{"formula": "methylated a-SiO₂ slab modeling SiOCH, bearing 2.8 Si-CH₃ groups and 1.4 OH groups per nm²", "case": "reaction O-H* + SiMe3(NMe2) → O-SiMe3* + HNMe2 (SiMe3(NMe2) = (dimethylamino)trimethylsilane), surface cell area 1.45 nm²", "xc": "optB88-vdW//r2SCAN+rVV10", "remark": "r2SCAN+rVV10 missed its lab check on barriers; one patch of a glass that a learned potential made; the slab may have a lower form", "activation energy from the adsorbed state [eV]": 0.49, "apparent activation energy relative to the separated reactants [eV]": -0.49}
{"formula": "slab of Si(111) in which every first-layer atom is bonded to one OH", "case": "etch step (*Si)3Si(OH) + HCl(g) → (*Si)3SiCl + H2O(g) (HCl replacing OH), cell area 1.15 nm²", "xc": "HSE06-D3(BJ)//r2SCAN+rVV10 with a CCSD(T) cluster correction", "remark": "r2SCAN+rVV10 missed its lab check on barriers; a higher saddle may lie on the way; a lower path may exist; the saddle covers only a later part of the step", "kinetic barrier from the starting point of the reaction pathway [eV]": 0.60, "E_TS (relative to separated reactants) [eV]": 0.26}